Simulation summary

a-InGaZnO4 at a low density of 5.53 g/cm³, hydroxyl's O at interstitial H (charge -1; with two electrons trapped on metals) by r²SCAN (remark: such values missed their lab check; a learned potential made the glass; some sites may ionize in a larger cell; some sites aren't minima in HSE06; most sites include a lasting rearrangement of the glass; most sites are probably less stable than at charge +1) -> size of the quadrupole coupling C_Q of ¹⁷O (mean over the 3 sites where it's bonded to 3 In) 5.34 MHz, mean magnitude of the ¹⁷O quadrupolar coupling constant C_Q over the 4 sites coordinated by 1 In and 1 Ga 6.32 MHz, size of the quadrupole coupling C_Q of ¹⁷O (mean over the 3 sites where it's bonded to 1 In, 1 Ga and 1 Zn) 5.45 MHz, mean magnitude of the ¹⁷O quadrupolar coupling constant C_Q over the 3 sites coordinated by 1 In and 1 Zn 5.75 MHz